First-principles data

At the DFT-HSE06 level, Ru on Al's site in α-Al2O3 [R-3c] (charge 0, spin 1/2, about C3 symmetry, nucleus: Al with 6 O at 1.85 to 1.97 Å, 2.81 Å from the atom with the most spin, mean of 3 alike) shows a ²⁷Al CQ of -1.65 MHz, an asymmetry parameter η of 0.60 and an atomic spin population (Voronoi partitioning) of 0.001 electrons.
At the DFT-HSE06 level, Ta on Al's site in wurtzite AlN [P63mc] (charge -1, spin 3/2, about Cs symmetry, nucleus: Al with 4 N at 1.85 to 1.91 Å, 5.25 Å from the atom with the most spin) (remark: sensitive to the k-mesh; the sign means little, as η is near 1) shows a ²⁷Al CQ of 2.75 MHz and an asymmetry parameter η of 0.97.
According to DFT-HSE06, Al on Si's site next to Al on Si's site in Si2N2O [Cmc21] (charge +1, spin 3/2, about C1 symmetry, nucleus: Al with 1 O at 1.68 Å and 3 N at 1.80 to 1.90 Å, part of the defect, 1.86 Å from the atom with the most spin) (remark: the sign means little, as η is near 1) has a ²⁷Al CQ of -10.6 MHz and an asymmetry parameter η of 0.95.
At the PBEsol on HSE06 geometries level, the Al_Sn–Ta_Sn center in rutile stannic oxide (charge +1, spin 1/2, about Cs symmetry, nucleus: Al with 6 O at 1.91 to 2.11 Å, part of the defect, 2.03 Å from the atom with the most spin) shows a ²⁷Al CQ of 4.51 MHz and an atomic spin population (Voronoi partitioning) of -0.006 electrons.